TiTa3Nb2C3 (P3m1), neutral missing Ta atom (V_{Ta}) (site 1 of 3), 36-site supercell, all Δμ = 0 relative to the elemental phases; r2SCAN; formation energy: 6.03 eV
MgPb2SnTe4 (P2/m), neutral missing Pb atom (V_{Pb}) (site 2 of 2), 32-site supercell, all Δμ = 0 relative to the elemental phases; PBEsol (remark: doubtful); formation energy: 1.12 eV
ordered MgS0.25Te0.75 (Pmm2), neutral missing Te atom (V_{Te}) (site 1 of 2), 32-site supercell, all Δμ = 0 relative to the elemental phases; mBEEF; formation energy: 3.97 eV
NbWMo2Se8 (Imm2), neutral Mo-on-Se antisite (Mo_{Se}) (site 4 of 4), 24-site supercell, all Δμ = 0 relative to the elemental phases; optB88-vdW (remark: doubtful: it includes the strain energy of another functional's geometry); formation energy: 3.48 eV